Si-O scission by HO2⁻(aq) (no O-O scission in the anion, SiO2 modeled as the cluster SiF3-OSiH3) (associative pathway, 3 additional explicit waters, etchant concentration 1 mol/L) was studied in B3LYP-D4/C-PCM (remark: this method missed its lab check), where its ΔG at 25 °C from the lower to the upper of the two points defining the ωB97M-V barrier equals 58.9 kJ/mol.
the aqueous cleavage of the Si-H bond of Si(OH)2F-H by F⁻ (3 further explicit waters, etchant at 1 mol/L, associative path) was studied in B3LYP-D4/C-PCM (remark: this method missed its lab check), where its ΔG at 25 °C from the lower to the upper of the two points defining the ωB97M-V barrier equals 82.5 kJ/mol.
Within B3LYP-D4/C-PCM, the attack of HF2⁻ in water that breaks the Si-Si bond of Si(OSiH3)(SiH3)2-SiH3 (a model cluster for native-oxide-covered silicon) (explicit solvation by 3 extra waters, 1 molar etchant, direct channel, not via an adduct) (remark: this method missed its lab check; B3LYP-D4 and ωB97M-V disagree, so the saddle may be misplaced; a lower path may exist) is found to have a ΔG at 25 °C from the lower to the upper of the two points defining the ωB97M-V barrier of 129.9 kJ/mol.
Within B3LYP-D4/C-PCM, Ge(GeH3)F2-H oxidation at the Ge-H bond (Ge cluster model, oxidant: AcOOH, solvent: water) (extra explicit H2O: 3, etchant: 1 mol/L, mechanism: one-step oxidation) (remark: this method missed its lab check; B3LYP-D4 and ωB97M-V disagree, so the saddle may be misplaced; ωB97M-V's barriers for Ge and SiGe are far above those from measured etch rates) is found to have a ΔG at 25 °C from the lower to the upper of the two points defining the ωB97M-V barrier of 91.3 kJ/mol.